rhombohedral EuKS2 (space group R-3m, #166), Eu-151 Mossbauer data by r2SCAN+rVV10 → Eu Mössbauer shift δ (w.r.t. EuF3) -1.9 mm/s
EuSiF6 (space group R-3m), 151Eu Mössbauer spectrum by r2SCAN meta-GGA → Eu Mössbauer shift δ (w.r.t. EuF3) -16.9 mm/s, Eu quadrupole coupling constant 1.73 mm/s, zz component of the Eu electric-field-gradient tensor in its principal axis system 1.37 ×10²¹ V/m², electric field gradient asymmetry η at the europium nucleus 0.00
EuMg2Sb2 (space group P-3m1), 151Eu Mössbauer spectrum by r2SCAN+rVV10 → Eu Mössbauer shift δ (w.r.t. EuF3) -12.0 mm/s, Eu quadrupole coupling constant -0.26 mm/s, zz component of the Eu electric-field-gradient tensor in its principal axis system -0.21 ×10²¹ V/m², electric field gradient asymmetry η at the europium nucleus 0.00
tetragonal Rh2HfEu (space group P4/mmm, #123), Eu-151 Mossbauer data by r2SCAN meta-GGA → Eu Mössbauer shift δ (w.r.t. EuF3) -3.3 mm/s, Eu quadrupole coupling constant -22.57 mm/s, zz component of the Eu electric-field-gradient tensor in its principal axis system -18.0 ×10²¹ V/m², electric field gradient asymmetry η at the europium nucleus 0.00
orthorhombic CuDyEuS3 (space group Pnma, #62), Eu-151 Mossbauer data by r2SCAN meta-GGA → Eu Mössbauer shift δ (w.r.t. EuF3) -12.6 mm/s, Eu quadrupole coupling constant -4.36 mm/s, zz component of the Eu electric-field-gradient tensor in its principal axis system -3.47 ×10²¹ V/m², electric field gradient asymmetry η at the europium nucleus 0.72
EuCo2Si2 (space group I4/mmm), 151Eu Mössbauer spectrum by r2SCAN meta-GGA → Eu Mössbauer shift δ (w.r.t. EuF3) -5.5 mm/s, Eu quadrupole coupling constant -10.81 mm/s, zz component of the Eu electric-field-gradient tensor in its principal axis system -8.60 ×10²¹ V/m², electric field gradient asymmetry η at the europium nucleus 0.00
cubic FeEuNaH6 (space group F-43m, #216), Eu-151 Mossbauer data by r2SCAN meta-GGA → Eu Mössbauer shift δ (w.r.t. EuF3) -7.5 mm/s, Eu quadrupole coupling constant 6.15 mm/s, zz component of the Eu electric-field-gradient tensor in its principal axis system 4.89 ×10²¹ V/m², electric field gradient asymmetry η at the europium nucleus 0.00
EuMnSbF (space group P4/nmm), 151Eu Mössbauer spectrum by r2SCAN meta-GGA → Eu Mössbauer shift δ (w.r.t. EuF3) -13.2 mm/s, Eu quadrupole coupling constant 7.62 mm/s, zz component of the Eu electric-field-gradient tensor in its principal axis system 6.06 ×10²¹ V/m², electric field gradient asymmetry η at the europium nucleus 0.22
tetragonal EuRbBr3 (space group I4/mcm, #140), Eu-151 Mossbauer data by r2SCAN+rVV10 → Eu Mössbauer shift δ (w.r.t. EuF3) -13.4 mm/s, Eu quadrupole coupling constant 2.04 mm/s, zz component of the Eu electric-field-gradient tensor in its principal axis system 1.62 ×10²¹ V/m², electric field gradient asymmetry η at the europium nucleus 0.00
trigonal GaEuTeO6 (space group P312, #149), Eu-151 Mossbauer data by r2SCAN meta-GGA → Eu Mössbauer shift δ (w.r.t. EuF3) 1.3 mm/s
EuV2O6 (space group C2/m), 151Eu Mössbauer spectrum by r2SCAN meta-GGA → Eu Mössbauer shift δ (w.r.t. EuF3) -5.5 mm/s
tetragonal Os2EuP2 (space group I4/mmm, #139), Eu-151 Mossbauer data by r2SCAN meta-GGA → Eu Mössbauer shift δ (w.r.t. EuF3) -10.0 mm/s, Eu quadrupole coupling constant -11.59 mm/s, zz component of the Eu electric-field-gradient tensor in its principal axis system -9.22 ×10²¹ V/m², electric field gradient asymmetry η at the europium nucleus 0.00
cubic Zn13Eu (space group Fm-3c, #226), Eu-151 Mossbauer data by r2SCAN meta-GGA → Eu Mössbauer shift δ (w.r.t. EuF3) -11.6 mm/s, Eu quadrupole coupling constant 0.00 mm/s
monoclinic EuLa2Ge2S8 (space group Cc, #9), Eu-151 Mossbauer data by r2SCAN+rVV10 → Eu Mössbauer shift δ (w.r.t. EuF3) -12.8 mm/s, Eu quadrupole coupling constant -13.87 mm/s, zz component of the Eu electric-field-gradient tensor in its principal axis system -11.0 ×10²¹ V/m², electric field gradient asymmetry η at the europium nucleus 0.47
EuCu4Ga (space group Cmmm), 151Eu Mössbauer spectrum by r2SCAN meta-GGA → Eu Mössbauer shift δ (w.r.t. EuF3) -6.1 mm/s, Eu quadrupole coupling constant 10.57 mm/s, zz component of the Eu electric-field-gradient tensor in its principal axis system 8.41 ×10²¹ V/m², electric field gradient asymmetry η at the europium nucleus 0.29
cubic SnEuCs2Cl6 (space group Fm-3m, #225), Eu-151 Mossbauer data by r2SCAN+rVV10 → Eu Mössbauer shift δ (w.r.t. EuF3) -12.7 mm/s, Eu quadrupole coupling constant 0.00 mm/s
triclinic Mo6EuS8 (space group P-1, #2), Eu-151 Mossbauer data by r2SCAN meta-GGA → Eu Mössbauer shift δ (w.r.t. EuF3) -9.7 mm/s, Eu quadrupole coupling constant -18.94 mm/s, zz component of the Eu electric-field-gradient tensor in its principal axis system -15.1 ×10²¹ V/m², electric field gradient asymmetry η at the europium nucleus 0.03
rhombohedral EuCeP2 (space group R-3m, #166), Eu-151 Mossbauer data by r2SCAN+rVV10 → Eu Mössbauer shift δ (w.r.t. EuF3) -6.6 mm/s, Eu quadrupole coupling constant -0.82 mm/s, zz component of the Eu electric-field-gradient tensor in its principal axis system -0.65 ×10²¹ V/m², electric field gradient asymmetry η at the europium nucleus 0.00
tetragonal CoEuSiN (space group P4/nmm, #129), Eu-151 Mossbauer data by r2SCAN meta-GGA → Eu Mössbauer shift δ (w.r.t. EuF3) -5.9 mm/s
monoclinic HfEuGe2O7 (space group C2, #5), Eu-151 Mossbauer data by r2SCAN meta-GGA → Eu Mössbauer shift δ (w.r.t. EuF3) -12.6 mm/s, Eu quadrupole coupling constant 30.38 mm/s, zz component of the Eu electric-field-gradient tensor in its principal axis system 24.2 ×10²¹ V/m², electric field gradient asymmetry η at the europium nucleus 0.91
trigonal PdEuTeO6 (space group P312, #149), Eu-151 Mossbauer data by r2SCAN meta-GGA → Eu Mössbauer shift δ (w.r.t. EuF3) -5.0 mm/s
trigonal Mg5EuAs4 (space group P-3m1, #164), Eu-151 Mossbauer data by r2SCAN meta-GGA → Eu Mössbauer shift δ (w.r.t. EuF3) -11.2 mm/s, Eu quadrupole coupling constant -2.06 mm/s, zz component of the Eu electric-field-gradient tensor in its principal axis system -1.64 ×10²¹ V/m², electric field gradient asymmetry η at the europium nucleus 0.00
tetragonal europium arsenate (space group I41/amd, #141), Eu-151 Mossbauer data by r2SCAN meta-GGA → Eu Mössbauer shift δ (w.r.t. EuF3) 1.8 mm/s
orthorhombic Pb3Pt3EuLa2 (space group Amm2, #38), Eu-151 Mossbauer data by r2SCAN meta-GGA → Eu Mössbauer shift δ (w.r.t. EuF3) -8.2 mm/s, Eu quadrupole coupling constant 3.57 mm/s, zz component of the Eu electric-field-gradient tensor in its principal axis system 2.84 ×10²¹ V/m², electric field gradient asymmetry η at the europium nucleus 0.29